{"formula": "Ba2Pd2Cu", "sg": "C2/c", "xc": "r²SCAN", "distance between the nearest palladium and copper atoms [Å]": 2.67, "distance between the nearest barium and palladium atoms [Å]": 3.15}
{"formula": "Ta3MoMn2", "sg": "P4/mmm, No. 123", "xc": "r²SCAN", "ε′(633 nm)": 10, "dielectric loss factor ε″ at 633 nm wavelength": 33}